thortveitite-type Sc2Ge2O7 (110) surface (space group C2/m, No. 12), 10.3 Å film
functional: LDA
EA: 3.57 eV

LiC2HO2 (010) surface (space group P-1, No. 2), 14.1 Å film
functional: r²SCAN+rVV10
EA: 3.21 eV

CoO8Cl2, sheet
functional: HSE12s
EA: 3.60 eV

FeSeS (space group P21/c), (010) surface, 8.3 Å film
functional: HSE06
EA: 4.04 eV

K2Se5 (110) surface (space group C2/m, No. 12), 12.3 Å film
functional: LDA
EA: 2.57 eV

InGaAs2 (space group Pmc21), (010) surface, 14.4 Å film
functional: r2SCAN
EA: 4.12 eV

SrLaAuGe (110) surface (space group F-43m, No. 216), 5.3 Å film
functional: PBEsol
EA: 2.68 eV

NaCdAs (010) surface (space group Pnma, No. 62), 8.9 Å film
functional: PBEsol
EA: 3.75 eV

Li2SrGeS4 (space group I-42m), (100) surface, 16.3 Å film
functional: PBEsol
EA: 4.25 eV

Sc2InAlN4 (space group P4mm), (110) surface, 11.1 Å film
functional: r2SCAN
EA: 2.87 eV

Ca3TaN3 (001) surface (space group Cmcm, No. 63), 12.7 Å film
functional: BLYP
EA: 1.67 eV

CsAgBr2, (100) film, about 10 Å thick, with Cu for the outermost Ag
functional: vdW-DF3-opt1
EA: 3.11 eV

AgZnInSe3 (space group Cm), (010) surface, 8.3 Å film
functional: r²SCAN+D3(BJ)-ATM
EA: 4.20 eV

In2AlAs3 (10-10) surface (space group P6_3mc, No. 186), 7.3 Å film
functional: HISS
EA: 3.68 eV

TlCdSbCl6 (11-20) surface (space group P312, No. 149), 13.7 Å film
functional: HSEsol
EA: 3.16 eV

LaCN2F (100) surface (space group Cmcm, No. 63), 3.8 Å film
functional: LDA
EA: 3.58 eV

Mn2TiSe4 (010) surface (space group Cm, No. 8), 3.5 Å film
functional: PBEsol
EA: 5.09 eV

SnGeSe4 (101) surface (space group P-42c, No. 112), 15.1 Å film
functional: PBEsol
EA: 4.88 eV

SnPt2O6 (space group C2/m, No. 12), freestanding sheet, 1 layer
functional: HSE06+D3
EA: 4.78 eV

Zr2NiS4 (010) surface (space group Cm, No. 8), 5.5 Å film
functional: SG4
EA: 4.36 eV

Al2Se5 (space group C2/m), sheet, 2 layers
functional: rVV10
EA: 4.17 eV

RbScS2, (11-20) film, about 10 Å thick, with Na for the outermost Rb
functional: PBEsol
EA: 3.37 eV

SrCaMgP2 (010) surface (space group Cmc2_1, No. 36), 8.2 Å film
functional: r²SCAN+D3(BJ)
EA: 1.66 eV

Cs5AuAs2 (11-20) surface (space group R-3m, No. 166), 15.3 Å film
functional: AM05
EA: 0.75 eV